DFT results

formula, symmetry, case, theory, remark, result
PtAuO2, "P2/m, monoclinic", -1% uniaxial strain along [001], SevenNet-0 (machine-learned potential), -, "energy relative to the unstrained cell 0.464 meV/atom; uniaxial stress, positive in tension -0.868 GPa"
H-type lanthanum disilicate, -, "+1.5% uniaxial strain along [010], other dimensions held", PET-MAD-S 1.6 (machine-learned potential), -, "energy relative to the unstrained cell 1.506 meV/atom; uniaxial stress, positive in tension 2.374 GPa"
Cs2PoI6, "Fm-3m, cubic", +3% biaxial strain in the (110) plane, DFT (PBEsol), -, "energy relative to the unstrained cell 4.995 meV/atom; mean in-plane stress, positive in tension 0.554 GPa"
Na4HgP2, "R-3m, rhombohedral", "+1.5% uniaxial strain along [0001], other dimensions held", PET-OMat-S+D3(BJ) (machine-learned potential), -, "energy relative to the unstrained cell 1.272 meV/atom; uniaxial stress, positive in tension 1.054 GPa"
BaAg2GeSe3S, "Cm, monoclinic", -0.75% biaxial strain in the (010) plane, DFT (r2SCAN), -, "energy relative to the unstrained cell 0.731 meV/atom; mean in-plane stress, positive in tension -0.547 GPa"
RuAl2, "I4/mmm, tetragonal", -0.5% uniaxial strain along [001], MACE-MPA-0 (machine-learned potential), -, "energy relative to the unstrained cell 0.280 meV/atom; uniaxial stress, positive in tension -1.313 GPa"
SrB2S4, R-3, +1% biaxial strain in the (0001) plane, MACE-MPA-0 (machine-learned potential), -, "energy relative to the unstrained cell 1.287 meV/atom; mean in-plane stress, positive in tension 0.880 GPa"
In2Si2O7, Fd-3m, +3.6% shear strain between [001] and [110], DFT (r2SCAN), -, energy relative to the unstrained cell 3.434 meV/atom; shear stress 3.192 GPa
chalcostibite CuSbS2, Pnma, "-3.6% uniaxial strain along [010], other dimensions held", DFT (r2SCAN), -, "energy relative to the unstrained cell 9.910 meV/atom; uniaxial stress, positive in tension -4.191 GPa"
4H-germanium, -, +4.5% shear strain between [11-20] and [1-100], Tersoff (force field), -, energy relative to the unstrained cell 8.303 meV/atom; shear stress 2.589 GPa
TaVSi6C8, "Pm, monoclinic", -3% uniaxial strain along [100], MACE-MPA-0 (machine-learned potential), -, "energy relative to the unstrained cell 9.328 meV/atom; uniaxial stress, positive in tension -8.796 GPa"
MgHgZn2Te4, Amm2, -2% biaxial strain in the (010) plane, DFT (r2SCAN), -, "energy relative to the unstrained cell 6.601 meV/atom; mean in-plane stress, positive in tension -1.639 GPa"
HfCoSi, "Pnma, orthorhombic", +5.4% shear strain between [001] and [100], PET-OMAD-S (machine-learned potential), -, energy relative to the unstrained cell 13.25 meV/atom; shear stress 5.554 GPa
Mg2Cd3Se3Te2, R3m, -1.5% biaxial strain in the (10-10) plane, DFT (PBEsol), -, "energy relative to the unstrained cell 2.866 meV/atom; mean in-plane stress, positive in tension -0.957 GPa"
Hg3Zn2Se5, Cm, +1% uniaxial strain along [100], Stillinger-Weber (force field), -, "energy relative to the unstrained cell 0.507 meV/atom; uniaxial stress, positive in tension 0.644 GPa"
lithium trisilicate, "Pbcm, orthorhombic", +0.8% uniaxial strain along [100], DFT (PBEsol), -, "energy relative to the unstrained cell 0.198 meV/atom; uniaxial stress, positive in tension 0.661 GPa"
CdHg3S4, "P-43m, cubic", "+3% biaxial strain in the (110) plane, other dimensions held", TM, -, "energy relative to the unstrained cell 16.57 meV/atom; mean in-plane stress, positive in tension 3.354 GPa"
CsErCdTe3, Cmcm, +0.75% uniaxial strain along [001], SevenNet-l3i5 (machine-learned potential), -, "energy relative to the unstrained cell 0.243 meV/atom; uniaxial stress, positive in tension 0.267 GPa"
TaW5Mo, "Fmm2, orthorhombic", -3% biaxial strain in the (001) plane, EAM (force field), -, "energy relative to the unstrained cell 50.86 meV/atom; mean in-plane stress, positive in tension -17.82 GPa"
SrLaCuS3, Cmcm, -1.6% uniaxial strain along [010], DFT (r2SCAN), -, "energy relative to the unstrained cell 1.067 meV/atom; uniaxial stress, positive in tension -0.820 GPa"
FeCo4Pt, "P6/mmm, hexagonal", +1.5% shear strain between [0001] and [11-20], PET-OMat-S (machine-learned potential), -, energy relative to the unstrained cell 0.357 meV/atom; shear stress 0.647 GPa
La3TaS7, "Cmcm, orthorhombic", +3% biaxial strain in the (001) plane, DFT (r2SCAN), -, "energy relative to the unstrained cell 17.31 meV/atom; mean in-plane stress, positive in tension 3.700 GPa"
TiTaNiCu2, "P4/nmm, tetragonal", "-3.6% biaxial strain in the (110) plane, other dimensions held", EAM (force field), doubtful: it relaxed to a cell whose proportions differ from the given one's by over 8%, "energy relative to the unstrained cell 35.28 meV/atom; mean in-plane stress, positive in tension -12.16 GPa"
Pb5Mg2Se2Te5, "R3m, rhombohedral", +0.5% biaxial strain in the (0001) plane, DFT (r2SCAN), -, "energy relative to the unstrained cell 0.332 meV/atom; mean in-plane stress, positive in tension 0.355 GPa"